Computed values

compound & system & functional & remark & net Nb growth per cycle (400 °C) [atoms/nm²] & net Si growth per cycle (400 °C) [atoms/nm²] \\
\hline
thermal ALD of NbSi2 on Si-terminated NbSi2(10-12) from Nb(CH3)3Cl2, then SiCl4, then H2 & doses: 10 Pa for 2 s then 100 Pa for 10 s then 100 Pa for 10 s, with 5 s purges & a mean-field microkinetic model on RPBE//rev-vdW-DF2 (worse than guessing on published processes) & this model missed its lab check; the model has no sink for the precursor's carbon, so any that stays limits growth; some by-products' volatility is assumed; saturation is unsure, as dense layers rebuild the surface; no growth of NbSi2; that may be false, as this functional puts deposition too far uphill & 0.00 & 0.00 \\